First-principles data

| formula | symmetry | system | theory | remark | result |
|---|---|---|---|---|---|
| K2Li8TaNbO10 | P1 | - | SevenNet-0 (machine-learned potential) | - | volume 11 Å³ per atom |
| rock-salt PbSe | Fm-3m | (001) surface, 15.3 Å film | PET-OMat-S (machine-learned potential) | - | surface energy 0.2 J/m² |
| Hf2GeSiO8 | I-4 | Vac_Hf (q = 0) center (site 1 of 2), 24-atom cell, from the pure elements | r2SCAN meta-GGA | doubtful: it includes the strain energy of another functional's geometry | formation energy 17.8 eV |
| willemite-II Si3N4 | I-43d | C substituting for N, 1 in 16 | DFT (PBE) | - | lattice constant a 6.534 Å; mean distance from the doped site to its 3 nearest neighbours 1.834 Å; change in volume per atom 1.196 % |
| ordered Ta0.5Nb0.5P | Pmm2 | - | DFT (PBEsol) | doubtful | density of states within about 0.2 eV of the Fermi level 0.099 states/eV per atom |
| CsRbPdCl6 | F-43m | Cu_i (q = 0) center, 36-atom cell | DFT-LDA | doubtful: the moment doesn't fit the electron count, so bands are partly filled on this k-mesh | net spin moment of the cell 0.745 μB; largest spin moment on one atom 0.364 μB |
| ordered Zr0.5Ti0.5Si2 | F222 | (110) facet, 8.6 Å film | DFT (PBEsol) | doubtful: it includes the strain energy of another functional's geometry | surface energy 2.2 J/m² |
| PbS (lead monosulfide) | P6_3mc | (10-10) facet, 3.6 Å film | r2SCAN meta-GGA | doubtful: it includes the strain energy of another functional's geometry | surface energy 0.4 J/m² |
| PVO4 | I-4 | (100) facet, 10.5 Å film | DFT (PBE) | - | ionization energy 6.6 eV |
| MnNi2 | - | (110)-oriented slab, about 8 Å thick, with Li for the outermost Ni | DFT (PBE) | - | magnetic moment 1.4 μB per atom |
| InGaAlP3 | Cm | - | PET-OMAD-S (machine-learned potential) | - | energy of mixing from Ga2AlP3 and In2AlP3 in the Imm2 structure 5.249 meV/atom |
| D023 hafnium trialuminide | I4/mmm | (100) facet, 10.0 Å film | DFT (PBE) | - | work function 4.3 eV |